| Crystal | System | Functional | Remark | Result |
|---|---|---|---|---|
| wurtzite ZnO with Ca on 8.33% of the cation sites | stress-free, one quasi-random Zn44Ca4O48 cell, uniform polarization reversal through the layered hexagonal structure | DFT (r2SCAN) | the same calculation in r2SCAN+rVV10 missed its lab check; real films switch at far lower fields | forward intrinsic coercive field (maximum-slope estimate from the switching path) 16.4 MV/cm; homogeneous-switching coercive field from the path's steepest slope, backward 16.5 MV/cm |
| 3R-MoS<sub>2</sub> | Fe<sub>Mo</sub> center | DD-RSH-CAM | a charge may not be stable; this method missed its lab check | lowest stable defect charge state -3 e |
| the reaction MoCp(CO)2(NO)* → Mo(CO)2(NO)* + (Cp)* on Mo(110) precovered with 1.7 (Cp) per nm² | 1.75 nm² cell | r2SCAN+rVV10//rev-vdW-DF2 | the same calculation in rev-vdW-DF2 missed its lab check on clean surfaces' barriers; an adsorbed state may be short-lived; it may split as it lands; the barrier may be too high, as the path starts above the reactants' lowest state | activation barrier relative to the adsorbed reactant 3.03 eV |
| low-density a-InGaZnO<sub>4</sub> (ρ = 5.24 g/cm³) | O atom (bonded to 2 Ga and 1 Zn at 1.81 to 2.12 Å), quenched sample no. 6, free of defects | r2SCAN with semicore states | such values missed their lab check; a learned potential made the glass | NQCC C_Q for ¹⁷O 5.55 MHz |
| amorphous InGaO_x (In/Ga = 3/1) | Ga atom (with a share of the trapped electrons; neighbours O at 1.85, 1.88 and 1.93 Å; nearest metal In at 2.56 Å; 4.25 Å from the defect) at interstitial H (charge -1; as a hydroxyl; nearest metals In at 2.7 Å, In at 2.7 Å, In at 2.7 Å, Ga at 2.8 Å and In at 3.2 Å) | r2SCAN ΔSCF | not checked against measurements; a learned potential made the glass; metals trap two of the electrons, and in HSE06 such forms are almost never as stable as charge +1; includes a lasting rearrangement of the glass; without the cell's charged background, about 0.2 eV higher per unit of positive charge | Ga 2p core-level shift (CLS) from the mean Ga binding energy in the pristine film -0.18 eV |
| theta-Al<sub>2</sub>O<sub>3</sub> | V<sub>O</sub> center, charge +1, spin 1/2, on the O site with 3 Al at a mean 1.83 Å, about Cs symmetry, nucleus: O with 4 Al at 1.84 to 1.99 Å, 4.19 Å from the atom with the most spin | hybrid DFT (HSE06) | this charge is never the stable one | ¹⁷O A-tensor eigenvalue of smallest magnitude -19.3 MHz; ¹⁷O HFC principal value A<sub>ii</sub> (second largest in magnitude) -19.3 MHz; oxygen-17 hyperfine interaction tensor eigenvalue farthest from zero -29.1 MHz; core-polarization contribution to the ¹⁷O isotropic hyperfine coupling constant 2.11 MHz |
| α-GaN | Sn<sub>Ga</sub>-V<sub>N</sub> associate, spin state with total moment 0 μB for defect charge +2 and 1 μB for defect charge +1 | DFT (r2SCAN) | - | configuration coordinate displacement ΔQ for the +2/+1 transition 2.96 amu^½ Å; max. atomic displacement, +2/+1 0.19 Å |
| the reaction Ti(NH3)(Cp)* → Ti(Cp)* + NH3* on N/Ti-terminated TiN(100) | - | r2SCAN+rVV10//rev-vdW-DF2 | this method puts whole depositions too far uphill | ΔE<sub>rxn</sub> (species adsorbed separately) 0.08 eV |
| Si2Cl6 adsorbed on Si0.5Ge0.5(100)-(2×1), with one Cl on each dimer atom | coverage 0.82 per nm², intact | r2SCAN+rVV10 | one random arrangement of the alloy | q<sub>ads</sub> (Bader, net) 0.00 e; change in vacuum level on adsorption 0.06 eV |
| a-HfO<sub>2</sub> (6.7 OH/nm²) | reaction O-H* + HfCp2Me2 → O-Hf(C5H5)2Me* + CH4 (HfCp2Me2 = bis(cyclopentadienyl)dimethylhafnium) at a full inhibitor layer of acetylacetone (enol) (bound by Hacac + OH* → C5H7O2* + H2O; 3.3 per nm²), less one molecule per cell,, 10 Pa gas pressure, 1.19 nm² cell | transition-state theory on ωB97M-V//r2SCAN+rVV10 | not checked against measurements; a higher saddle may lie on the way; a spectator ligand has slipped on or left its metal; an unconfirmed saddle; one patch of a glass that a learned potential made; the separated products may be too high; with estimated vibrations | log10 of net reaction events per site per second at 150 °C, disregarding competing reactions -25.1; log10 of net reaction events per site per second at 250 °C, disregarding competing reactions -20.8; log10 of net reaction events per site per second at 350 °C, disregarding competing reactions -17.9 |
| overlayer of CH<sub>3</sub>O on Al-terminated Al<sub>3</sub>Ti(110) | in-plane cell area 1.4 nm² | rev-vdW-DF2 | not checked against measurements; the surface itself rearranges | mean energy of formation per adspecies at a surface density of 8.6 nm⁻², relative to CH<sub>4</sub>(g), H<sub>2</sub>O(g) and H<sub>2</sub>(g) -0.21 eV; mean energy of formation per adspecies at a surface density of 10.0 nm⁻², relative to CH<sub>4</sub>(g), H<sub>2</sub>O(g) and H<sub>2</sub>(g) -0.18 eV |
| amorphous multicomponent oxide with In, Ga and Zn cations in a mole ratio of 1:1:2 | Ga atom (neighbours O at 1.82, 1.82, 1.83 and 1.90 Å; nearest metal In at 2.90 Å), quenched sample no. 4, free of defects | LAK ΔSCF on r2SCAN geometries | not checked against measurements; a learned potential made the glass | Ga 2p core-level shift (CLS) from the mean Ga binding energy in the pristine film -0.36 eV |